B solute at the Rh Σ5(210)[001] STGB (fcc), interstitially segregated, 6.19 solute atoms per square nanometre by r2SCAN (remark: the solute changed the boundary's structure) -> d_min(B-Rh) 2.15 Å, Bader charge of the B solute 0.14 e, normal expansion relative to the clean grain boundary 0.16 Å